Simulation summary

[r2SCAN] Fe7Ga3 (C2/m), (100) surface plane: E_surf = 1.81 J m-2
[r2SCAN] La2TlIn (P4/mmm), (103) surface plane: E_surf = 0.89 J m-2
[r2SCAN] CrAs (P63/mmc), (20-23) surface: E_surf = 1.34 J m-2
[r2SCAN] Ru16AlSi15 (Fm-3m), (110) surface plane: E_surf = 1.80 J m-2
[r2SCAN+rVV10] ordered CdSiSb0.5As1.5 (C2), (40-1) surface plane: E_surf = 0.76 J m-2
[r2SCAN+rVV10] Rb4MgBr6 (R-3c), (01-11) surface plane: E_surf = 0.29 J m-2
[r2SCAN] VAu4 (I4/m), (110) surface plane: E_surf = 1.22 J m-2
[r2SCAN+rVV10] Y2Zr3Si4 (P41212), (201) surface: E_surf = 1.99 J m-2
[r2SCAN+rVV10] TlSbP2Se6 (P21), (10-2) surface plane: E_surf = 0.28 J m-2
[r2SCAN+rVV10] α-platinum dioxide (P63mc), (10-12) surface plane (remark: may be polar): E_surf = 1.97 J m-2
[r2SCAN+D4] VSe2I2 (C2/m), (22-1) surface plane: E_surf = 0.18 J m-2
[r2SCAN+U] La3Mn2Sb3O14 (R-3m), (10-11) surface plane (remark: may be polar): E_surf = 1.14 J m-2